Simulation summary

| Formula | System | Theory | Remark | Result |
|---|---|---|---|---|
| gaseous RuH(C2H5)(CH3O)Cp(CO) | - | ωB97X-D3(BJ) | a species has a lower, rearranged form | dipole moment 3.68 D |
| a-In–Ga–Zn–O with cation ratio In:Ga:Zn = 5:1:6 | metal atom (of those within 4 Å) whose 1s level changes most at an O vacancy (charge +2) | LAK on r2SCAN geometries | such values missed their lab check; a learned potential made the glass; some sites include a lasting rearrangement of the glass | size of the quadrupole coupling C_Q of ⁶⁷Zn (mean over 8 sites where that is Zn) 31.6 MHz; size of the quadrupole coupling C_Q of ⁶⁷Zn (lowest of 8 sites where that is Zn) 15.8 MHz; size of the quadrupole coupling C_Q of ⁶⁷Zn (highest of 8 sites where that is Zn) 52.8 MHz; scatter (1σ) of the size of the quadrupole coupling C_Q of ⁶⁷Zn (over 8 sites where that is Zn) 14.5 MHz |
| the gas-phase reaction SiH2Cl2 + HF → SiH2FCl + HCl | - | ωB97M-V//PBE0-D3(BJ) | not checked against measurements; the barrier from the reactants' complex may be much higher | activation enthalpy at 298 K (one step, from separated reactants) 98.0 kJ/mol; Gibbs energy of activation at 298 K and 1 bar (one step, from separated reactants) 138 kJ/mol; Gibbs energy of activation at 500 K and 1 bar (one step, from separated reactants) 166 kJ/mol; Gibbs energy of activation at 700 K and 1 bar (one step, from separated reactants) 194 kJ/mol |
| dissociative attachment of a free electron to RuH2(CO)4 (gas phase, products RuH(CO)4⁻ and H) | - | r2SCAN-D4//ωB97X-D3(BJ) | not checked against measurements | thermochemical threshold energy at 0 K 0.25 eV |